Calculated properties

Q: What does rev-vdW-DF2 on r2SCAN+rVV10 geometries give for one N2 molecule in low-k organosilicate glass (SiCOH) with a 1:1 CH3:Si ratio (Si22C22O33H66 supercell) (at one cell's bottleneck, centred 1.81 Å from the nearest atom of the undisturbed glass, closest contact N to H 2.46 Å) (remark: not checked against measurements; the glass is a bond-switching model; one of the path's saddles is unconfirmed, so the barrier may be too low)?
A: The permeation barrier (highest point on the lowest-barrier path through the glass, relative to the free gas) is 0.26 eV and the energy barrier for diffusion along the easiest path through the glass (highest point minus lowest-energy site) is 0.45 eV.